[r2SCAN meta-GGA] U₃Si₂C₂ in I4/mmm: Bader partial charge averaged over U sites = 1.50 e, Bader partial charge averaged over Si sites = -0.18 e, Bader partial charge averaged over C sites = -2.07 e
[r2SCAN+rVV10] YbOCl in R-3m: mean Yb Bader volume = 12.6 Å3, mean O Bader volume = 13.3 Å3, mean Cl Bader volume = 28.9 Å3
[r2SCAN meta-GGA] Sr₂Pt₄AuAs₃ in P4̄m2: volume-specific absorption cross-section σ_abs/V of a small sphere in H₂O (400–700 nm) = 20 μm²/μm³, volume-specific absorption cross-section σ_abs/V of a small sphere in H₂O (700–1350 nm) = 8.2 μm²/μm³
[r2SCAN meta-GGA] Sc₅CoIr₄ in P4/mmm: spectral width of the indefinite-permittivity range = 0.00 eV, average interband ε₂ between 800 and 2500 nm = 48
[GW (G0W0@r2SCAN)] Mg2Ti3O8 in P63mc: theoretical Eg = 4.88 eV
[r2SCAN meta-GGA] BaFe2GeN2 in P21/m: average volume per atom = 18.5 Å3/atom
[r2SCAN meta-GGA] Ca₂Pt₄Ge₃As in P4̄m2: interband imaginary permittivity ε″ at 3 eV = 6.3, interband imaginary permittivity ε″ at 5 eV = 7.0
[r2SCAN meta-GGA] BaRuO5 in R-3c: Pugh's ratio B/G = 2.05, compressional wave velocity = 3.60 km/s, transverse sound velocity = 1.96 km/s, mean sound velocity vm = 2.18 km/s, Debye temperature TD = 255 K, amorphous limit of the lattice thermal conductivity = 0.64 W/mK
[r2SCAN meta-GGA] Ti₂RhIr in Fm3̄m: interband imaginary permittivity ε″ at 3 eV = 23, interband imaginary permittivity ε″ at 5 eV = 13
[r2SCAN meta-GGA] Ra₂YbB₆O₁₂ in R3̄: reflectivity at 450 nm = 7 %, reflectivity at 550 nm = 6 %, reflectivity at 633 nm = 6 %, reflectivity at 650 nm = 6 %
[r2SCAN meta-GGA] Sr₂Ag₃GaGe₄ in P4̄m2: Sr 4d PDOS at EF (states/eV/Sr atom) = 0.25, Ag 4d PDOS at EF (states/eV/Ag atom) = 0.085, Ga 4s PDOS at EF (states/eV/Ga atom) = 0.075, Ga 4p PDOS at EF (states/eV/Ga atom) = 0.089, Ge 4s PDOS at EF (states/eV/Ge atom) = 0.039, Ge 4p PDOS at EF (states/eV/Ge atom) = 0.43
[r2SCAN+U] BaLa₄Cu₅O₁₂ in P4/m: ΔE_hull = 12 meV/atom, density = 6.87 g/cm3
[r2SCAN meta-GGA] Pd₆AlSb in P4/mmm: formation energy from the elements = -0.52 eV per atom
[r2SCAN meta-GGA] LaMgMnSi₂ in I4̄m2: local magnetic moment on La = -0.06 μ_B, local magnetic moment on Mg = -0.03 μ_B, local magnetic moment on Mn = 3.76 μ_B, local magnetic moment on Si = -0.06 μ_B
[r2SCAN meta-GGA] AgPd₃O₆ in Cmmm: real permittivity ε′ at 633 nm = 4.8, Im(ε) at 633 nm = 16
[HSE06 hybrid DFT] PmSc(BO₃)₂ in R3̄ (remark: 4f levels left out): theoretical Eg^dir = 6.50 eV